When hexagonal BeZrB (#187) is calculated with PBEsol, the logarithmic mean energy of the phonons that couple is 36.6 meV, the London penetration depth without defects is 43 nm, the coherence length without defects is 1189 nm and the product of λ and the phonons' mean square energy is 852 meV².

When monoclinic BiCl (#12) is calculated with PBE+D3, the mean electron effective mass is 0.22 m_e.

We ran r2SCAN on rhombohedral K3SbS4 (#160) and found that its density is 2.62 g/cm³ and its cohesive energy is 3.18 eV/atom.

We ran Boltzmann equation in PET-MAD, on a structure that the potential relaxed and DFT didn't on tetragonal BiThLiO (#129) (temperature: 300) and found that its share of the lattice thermal conductivity that is tunnelling between modes at 300 K by the Boltzmann equation in a learned potential is 3 %, its share of the heat-carrying phonons' scattering that is by four-phonon collisions at 300 K by the Boltzmann equation in a learned potential is 7 % and its free path beyond which half of the heat is carried at 300 K by the Boltzmann equation in a learned potential is 22.1 nm.